At the ωB97M-V/SMD//B3LYP-D4 level, the aqueous oxidation of the Ge-H bond of Ge(GeH3)3-H (a cluster model of germanium) by H2O2 with F⁻ (3 further explicit waters, etchant at 1 mol/L, its parts already together, one-step oxidation) (remark: this method missed its lab check; probably too high, as this functional overestimates saddles with a long O-O bond) shows an electronic energy of the transition state relative to the separated reactants (Ge-O forms, H-O forms, Ge-H breaks, O-O breaks and H transfer) of 117.8 kJ/mol.

According to ωB97M-V/SMD//B3LYP-D4, the aqueous-phase H2O2 oxidation of the Ge-Ge bond in a Ge(SiH3)2(OH)-GeH3 cluster representing SiGe (3 further explicit waters, etchant at 1 mol/L, one-step oxidation) (remark: this method missed its lab check) has an electronic energy of the transition state relative to the separated reactants (2 Ge-O bonds form, Ge-Ge breaks and O-O breaks) of 87.9 kJ/mol.

At the ωB97M-V/SMD//B3LYP-D4 level, the aqueous oxidation of the Ge-H bond of GeH2(GeH3)-H (a germanium cluster model) by H2O2 with HCl (3 further explicit waters, etchant at 1 mol/L, its parts already together, one-step oxidation) (remark: this method missed its lab check; probably too high, as this functional overestimates saddles with a long O-O bond) shows an electronic energy of the transition state relative to the separated reactants (Ge-O forms, H-O forms, Ge-H breaks and O-O breaks) of 90.1 kJ/mol.